Simulation summary

crystal	space group	system	method	remark	result
amorphous Ir35Ti65	-	melt-quenched, atoms at rest	PBEsol + Kubo-Greenwood	the same calculation in r2SCAN missed its lab check on glasses; a learned potential made the glass	ρ(T → 0) 162 μΩ cm
OsSi	Pm-3m	site-exchange disorder, Bragg–Williams S = 0.75 (1 perfect order, 0 complete disorder), ferromagnetic initial moments, no thermal vibrations, orientationally averaged, spin-up and spin-down channels conducting in parallel	r2SCAN + Kubo-Greenwood on PBEsol geometries	not checked against measurements; the true value may be far higher, owing to localization; run without spin, though such a defect may be magnetic; spin-orbit coupling, which is left out, would probably raise it; the lattice partly rebuilt itself on relaxing; this functional tends to overestimate metals' moments; relaxed without spin	residual (zero-temperature) resistivity 336 μΩ cm
WC	P-6m2	randomly placed Ru atoms on W sites, 2.9 per 100 lattice sites, or 6% of the W sites, atoms at rest, averaged over directions	r2SCAN + Kubo-Greenwood on PBEsol geometries	over 15% unsure, as the sampled cells differ; the extrapolation to zero broadening is over 20% unsure; the cells have too few levels near the Fermi level for a sure extrapolation	residual (zero-temperature) resistivity 118 μΩ cm; residual electrical resistivity normalized by defect concentration 40 μΩ cm per % of sites
Ru	P63/mmc	randomly distributed Ti_Ru substitutional defects, mean over directions with stationary atoms, 3.1 defects for every 100 sites of the host lattice	r2SCAN + Kubo-Greenwood on PBEsol geometries	-	residual (zero-temperature) resistivity 11.4 μΩ cm; residual electrical resistivity normalized by defect concentration 3.6 μΩ cm per % of sites
W	Im-3m	randomly distributed Hf_W substitutional defects, mean over directions with stationary atoms, 3.0 defects for every 100 sites of the host lattice	LDA + Kubo-Greenwood on PBEsol geometries	the extrapolation to zero broadening is over 20% unsure; spin-orbit coupling, which is left out, would probably raise it	residual (zero-temperature) resistivity 3.8 μΩ cm; residual electrical resistivity normalized by defect concentration 1.3 μΩ cm per % of sites
Ti36Al24O40 in amorphous form	-	quenched from the liquid, stationary atoms	PBEsol + Kubo-Greenwood	the same calculation in r2SCAN missed its lab check on glasses; the true value may be far higher, owing to localization; its elements have begun to separate, so it may depend on the cell's size; not fully relaxed; a learned potential made the glass	ρ(T → 0) 382 μΩ cm
TiSi2	Fddd	randomly distributed Pt_Ti substitutional defects, 2.9 defects per 100 lattice sites, i.e. 9% of the Ti sublattice, static lattice, directionally averaged	r2SCAN + Kubo-Greenwood on PBEsol geometries	-	residual (zero-temperature) resistivity 123 μΩ cm; residual electrical resistivity normalized by defect concentration 43 μΩ cm per % of sites
Cu	Fm-3m	randomly distributed Mo_Cu substitutional defects, concentration of 5.8 per 100 lattice sites, magnetic moments initialized parallel, no lattice vibrations, isotropic average, spin-up and spin-down channels conducting in parallel	PBEsol + Kubo-Greenwood	spin mixing could raise it; relaxed without spin	residual (zero-temperature) resistivity 89.6 μΩ cm; residual electrical resistivity normalized by defect concentration 16 μΩ cm per % of sites
amorphous Ir48Ta12N40	-	melt-quenched, atoms at rest	PBEsol + Kubo-Greenwood	the same calculation in r2SCAN missed its lab check on glasses; some light atoms bonded to each other; its elements have begun to separate, so it may depend on the cell's size; not fully relaxed; a learned potential made the glass	ρ(T → 0) 221 μΩ cm
Ir	Fm-3m	randomly distributed S_Ir substitutional defects, mean over directions with stationary atoms, 5.8 defects for every 100 sites of the host lattice	r2SCAN + Kubo-Greenwood on PBEsol geometries	not fully relaxed	residual (zero-temperature) resistivity 28.6 μΩ cm; residual electrical resistivity normalized by defect concentration 5.0 μΩ cm per % of sites
Mo3Si	Pm-3n	random distribution of interstitial oxygen, mean over directions with stationary atoms, 12.0 defects for every 100 sites of the host lattice	LDA + Kubo-Greenwood on PBEsol geometries	not checked against measurements; the interstitials may not be on their most stable site; another site could change it twofold or more	residual (zero-temperature) resistivity 108 μΩ cm; residual electrical resistivity normalized by defect concentration 9.0 μΩ cm per % of sites
Mo	Im-3m	randomly distributed Cl_Mo substitutional defects, mean over directions with stationary atoms, 12.0 defects for every 100 sites of the host lattice	LDA + Kubo-Greenwood on PBEsol geometries	many defects may have changed form on relaxing	residual (zero-temperature) resistivity 86.7 μΩ cm; residual electrical resistivity normalized by defect concentration 7.2 μΩ cm per % of sites
CoAl	Pm-3m	random distribution of interstitial oxygen, concentration of 11.8 per 100 lattice sites, magnetic moments initialized parallel, no lattice vibrations, isotropic average, spin-up and spin-down channels conducting in parallel	r2SCAN + Kubo-Greenwood on PBEsol geometries	not checked against measurements; spin mixing could raise it; some moments ended antiparallel, which may not be the lowest order; the interstitials may not be on their most stable site; another site could change it twofold or more; not fully relaxed; this functional tends to overestimate metals' moments	residual (zero-temperature) resistivity 255 μΩ cm; residual electrical resistivity normalized by defect concentration 22 μΩ cm per % of sites
ZrSi2	Cmcm	randomly placed Zr atoms on Si sites, 11.8 per 100 lattice sites, or 18% of the Si sites, atoms at rest, averaged over directions	LDA + Kubo-Greenwood on PBEsol geometries	the lattice partly rebuilt itself on relaxing; a cell changed shape, which a film might not allow	residual (zero-temperature) resistivity 197 μΩ cm; residual electrical resistivity normalized by defect concentration 17 μΩ cm per % of sites
Ru36Ta24N40 in amorphous form	-	quenched from the liquid, stationary atoms	PBEsol + Kubo-Greenwood	the same calculation in r2SCAN missed its lab check on glasses; the true value may be far higher, owing to localization; its elements have begun to separate, so it may depend on the cell's size; a learned potential made the glass	ρ(T → 0) 275 μΩ cm
ZrN	Fm-3m	randomly distributed W_Zr substitutional defects, 2.9 defects per 100 lattice sites, i.e. 6% of the Zr sublattice, static lattice, directionally averaged	r2SCAN + Kubo-Greenwood on PBEsol geometries	-	residual (zero-temperature) resistivity 20.3 μΩ cm; residual electrical resistivity normalized by defect concentration 7.0 μΩ cm per % of sites